amorphous InGaZnO4 (cooled at 270 K/ps), Zn atom (bonded to 5 O; 2.89 Å from the defect) at interstitial H (charge -1; as H on metal; nearest metals Zn at 1.6 Å, In at 1.9 Å, Zn at 2.9 Å, In at 3.1 Å and Ga at 3.2 Å) / LAK on r2SCAN geometries (remark: such values missed their lab check; a learned potential made the glass; usually not the lowest form at this charge) / electric quadrupole interaction constant C_Q(⁶⁷Zn) 16.5 MHz